DFT results

Compound  Symmetry  System  Functional  Theoretical E_gap [eV]
MoW2VSe5Te3  Pm  -  rev-vdW-DF2  0.00
Cu2ZnCdGa2S6  P1  -  DFT (LDA)  0.30
D019 WCo3  -  -  LAK  0.00
Mg-Tl compound Mg2Tl  P-62m  (10-10) face, slab thickness = 21.1 Å  DFT-HSE06  0.00
RhTeS2  R-3m  (10-10) surface, 10.2 Å film  DFT-r2SCAN  0.00
barium tin oxide (BaSn2O3)  C2/c  (110) face, slab thickness = 15.0 Å  DFT-HSE06  1.64
WNi4  I4/m  (101) surface, 6.0 Å film  DFT-r2SCAN  0.00
Y-Ag compound YAg8  I4/mmm  (101) face, slab thickness = 7.6 Å  DFT-HSE06  0.00
InSbS2  R-3m  -  DFT-r2SCAN  0.00
yttrium gold copper silicide (YAuCuSi2)  I-4m2  (100) face, slab thickness = 8.1 Å  DFT-HSE06  0.00
Ca-Pd-Bi compound CaPdBi  -  (100) surface slab, thickness ≈ 11 Å, indices referred to the ordered cell, Zn substituted for the outermost Bi  DFT-HSE06  0.00
AlBAs2  P-4m2  -  TASK  1.23